Simulation summary

Task: estimate the r2SCAN meta-GGA result for WSi2 on Ga2AsP(001).
Answer: interfacial energy 1.76 J m-2

Q: What does r2SCAN meta-GGA give for WN on 6H-SiC(000-1)?
A: The interfacial energy is -0.69 J m-2.

Task: estimate the r2SCAN meta-GGA result for NbRh3 on InGaP2(001).
Answer: interfacial energy -0.31 J m-2

Q: What does r2SCAN meta-GGA give for ZrSi on AlSb(110)?
A: The interfacial energy is 1.08 J m-2.

Task: estimate the r2SCAN meta-GGA result for Ba on SiGe(001).
Answer: interfacial energy -0.77 J m-2

Q: What does r2SCAN meta-GGA give for Pt2Ge on GaP(001)?
A: The interfacial energy is 0.50 J m-2.

Task: estimate the r2SCAN meta-GGA result for In on CdSe(0001).
Answer: interfacial energy -0.07 J m-2

Task: estimate the r2SCAN meta-GGA result for Sb on BAs(001).
Answer: interfacial energy 0.77 J m-2

Task: estimate the r2SCAN meta-GGA result for Sc5Si3 on Si(001), with segregated Ge.
Answer: interfacial energy 0.79 J m-2

Task: estimate the r2SCAN meta-GGA result for NbPtSi on 4H-SiC(000-1).
Answer: interfacial energy 1.92 J m-2

Q: What does r2SCAN meta-GGA give for YRh2 on c-BN(110)?
A: The interfacial energy is 3.63 J m-2.

Q: What does r2SCAN meta-GGA give for CrB on 4H-SiC(000-1)?
A: The interfacial energy is 3.08 J m-2.

Task: estimate the r2SCAN meta-GGA result for NbO on CdZnTe2(001).
Answer: interfacial energy -0.34 J m-2

Task: estimate the r2SCAN meta-GGA result for Ga on InAs(110).
Answer: interfacial energy 0.53 J m-2

Q: What does r2SCAN meta-GGA give for Ba on BAs(001)?
A: The interfacial energy is -2.62 J m-2.

Q: What does r2SCAN meta-GGA give for PdGe on AlN(10-10)?
A: The interfacial energy is 2.17 J m-2.

Task: estimate the r2SCAN meta-GGA result for PdBi2 on diamond(111).
Answer: interfacial energy 4.06 J m-2

Q: What does r2SCAN meta-GGA give for Al on AlGaSb2(110)?
A: The interfacial energy is 0.95 J m-2.

Q: What does r2SCAN meta-GGA give for Ti3Pd5 on GaAs(001)?
A: The interfacial energy is 0.47 J m-2.

Q: What does r2SCAN meta-GGA give for ZrCr2 on AlN(000-1)?
A: The interfacial energy is 2.31 J m-2.

Q: What does r2SCAN meta-GGA give for MgPd on GaN(000-1)?
A: The interfacial energy is 1.52 J m-2.

Task: estimate the r2SCAN meta-GGA result for Pd on ZnS(110).
Answer: interfacial energy 0.74 J m-2

Task: estimate the r2SCAN meta-GGA result for V3Pt on ZnTe(001).
Answer: interfacial energy 1.33 J m-2

Task: estimate the r2SCAN meta-GGA result for HfSi on AlAs(001).
Answer: interfacial energy 1.17 J m-2